DFT results

Task: estimate the PET-OMat-S (machine-learned potential) result for the Sr-Ca-Zn-Ga compound SrCa2Zn8Ga (R-3m).
Answer: elastic constant C44 26.63 GPa, ω_max(Γ) of the simulation cell 194.3 cm⁻¹, energy of mixing ΔE_mix (reference states: SrCa2Zn9 and SrCa2Ga9, both in space group R-3m) -1.190 meV per atom, Poisson's ratio (Voigt–Reuss–Hill average) 0.300, vL (polycrystal) 3.786 km s⁻¹ and polycrystalline shear wave velocity 2.025 km s⁻¹

Task: estimate the r²SCAN result for Na3LiB4C4 (P-6m2).
Answer: elastic constant C44 46.35 GPa and Poisson's ratio (Voigt–Reuss–Hill average) 0.187

Q: What does r²SCAN give for a neutral germanium vacancy (10-fold site) in nickel germanide (Ni7Ge4) (P-6m2) (simulation box of 33 atoms)?
A: The mean outward NN displacement Δr around the defect is -0.075 Å and the greatest distance moved by any host atom is 1.134 Å.

Q: What does MACE-MPA-0 (machine-learned potential) give for the Ir-Co compound Ir2Co5 (C2/m)?
A: The lowest optical-branch frequency at the BZ center (negative for an imaginary mode) is 96.56 cm⁻¹.